First-principles data

DFT (r2SCAN) gives an O atom (bonded to 3 In and 1 Zn; 3.25 Å from the defect) at an O vacancy holding two H (charge 0; as two H on metals; the missing O was bonded to 4 In; nearest metals In at 2.1 Å, In at 2.3 Å, In at 2.4 Å, In at 2.8 Å and Zn at 3.7 Å) in a-In-Zn-O (cation ratio In:Zn = 2:1) (remark: such values missed their lab check; a learned potential made the glass) a quadrupole coupling C_Q of ¹⁷O of 2.67 MHz and a field-gradient asymmetry η of 0.53.
LAK on r²SCAN geometries predicts that a Ga atom (bonded to 5 O; to 4 O without the defect; 3.85 Å from the defect) at an O vacancy (charge 0; the missing O was bonded to 3 Ga; nearest metals Ga at 1.4 Å, Ga at 1.8 Å, Ga at 2.2 Å, Ga at 3.4 Å and Ga at 3.4 Å) in amorphous In-Ga oxide (In:Ga = 1:5) (remark: such values missed their lab check; a learned potential made the glass) has a quadrupole coupling C_Q of ⁷¹Ga of -22.5 MHz.
rev-vdW-DF2 gives a bilayer of WSiGeN4 (N-Ge-N-W-N-Si-N from the bottom) on MoSi2N4 in AbBcBbA AcCbCcA stacking (sites lettered from the bottom, anions in capitals, strained to a common lattice) (remark: not checked against measurements) an energy relative to AbBcBbA BaAcAaB stacking of 72.00 meV per unit cell, an interlayer spacing between the facing atomic planes of 3.424 Å and an electrostatic potential step (vacuum above minus below) of 541.3 mV.
r²SCAN on HSE06 geometries gives a substitutional Zn impurity at the Sn site complexed with a substitutional N impurity at the O site in cassiterite (O₂Sn) (charge +2, spin 1/2, about C1 symmetry, nucleus: N with 2 O at 1.35 to 1.36 Å and 1 Zn at 2.17 Å, part of the defect and with the most spin) (remark: in a test radical the isotropic part was over 25% off the all-electron value) an isotropic ¹⁴N hyperfine coupling a of 54.7 MHz and an axial ¹⁴N hyperfine coupling b (A∥ = a + 2b) of 39.0 MHz.
LAK ΔSCF on r²SCAN geometries predicts that a Ga atom (with a share of the trapped electrons; neighbours O at 1.90, 1.92 and 2.12 Å; nearest metal Zn at 2.34 Å; 1.74 Å from the defect) at an O vacancy (charge 0; the missing O was bonded to 1 In, 1 Ga and 2 Zn; nearest metals Ga at 1.7 Å, Zn at 2.0 Å, In at 2.4 Å, Zn at 2.5 Å and Ga at 3.2 Å) in In-Ga-Zn oxide (amorphous, 3:2:1 metal atomic ratio) (remark: not checked against measurements; a learned potential made the glass) has a core-level Ga 2p binding-energy shift (relative to its element's mean in the defect-free film) of -0.58 eV.
r²SCAN+rVV10//rev-vdW-DF2 gives Ru(Me-amd)2 adsorbed on Al/Ru-terminated RuAl(110) (Me-amd: N,N'-dimethylacetamidinate) (remark: the same calculation in rev-vdW-DF2 missed its lab check; the slab's lower magnetic state isn't used) a formation energy (against Ru(s), CH4(g), NH3(g) and H2(g)) of 7.29 eV.
PBEsol on r²SCAN geometries gives C on O's site (1.4 Å outside the electrode's outer plane; nearest its centre are C at 0.0 Å, Si at 1.8 Å and Mo at 2.1 Å) in a stack of amorphous SiO₂ sandwiched between Mo(110) electrodes with 1.8 additional O atoms/nm² (remark: atoms' shifts narrowly missed their lab check; one small model of the interface; the stack has a lower, rebuilt form) an initial-state O 1s binding-energy shift caused by the defect (one atom 3.1 Å from the defect's centre) of -0.32 eV, an initial-state Mo 3d binding-energy shift caused by the defect (one atom 3.3 Å from the defect's centre) of 0.09 eV, an initial-state Si 2p binding-energy shift caused by the defect (one atom 3.3 Å from the defect's centre) of -0.14 eV, an initial-state Mo 3d binding-energy shift caused by the defect (one atom 3.6 Å from the defect's centre) of 0.02 eV, an initial-state Si 2p binding-energy shift caused by the defect (one atom 3.6 Å from the defect's centre) of -0.30 eV and an initial-state O 1s binding-energy shift caused by the defect (one atom 3.7 Å from the defect's centre) of -0.23 eV.
PBEsol on HSE06 geometries predicts that an O vacancy with added N (charge +4; spin moment 1 μB; 6.9 Å into the amorphous In3GaZn2O8 from the interface; nearest its centre are N at 0.0 Å, O at 1.3 Å and O at 1.4 Å) in a stack of amorphous Al₂O₃/amorphous In₃GaZn₂O₈ heterostructure (remark: atoms' shifts narrowly missed their lab check; one small model of the interface; includes a wider rearrangement of the stack; an unsure alignment; atoms move off their sites) has an initial-state In 3d binding-energy shift caused by the defect (one atom 3.1 Å from the defect's centre) of 1.03 eV, an initial-state O 1s binding-energy shift caused by the defect (one atom 3.1 Å from the defect's centre, the lower in value of 2 sorts there) of 0.63 eV, an initial-state O 1s binding-energy shift caused by the defect (one atom 3.1 Å from the defect's centre, the higher in value of 2 sorts there) of 0.73 eV, an initial-state O 1s binding-energy shift caused by the defect (one atom 3.3 Å from the defect's centre) of 0.56 eV, an initial-state Zn 2p binding-energy shift caused by the defect (one atom 3.3 Å from the defect's centre) of 0.85 eV and an initial-state O 1s binding-energy shift caused by the defect (one atom 3.4 Å from the defect's centre) of 0.43 eV.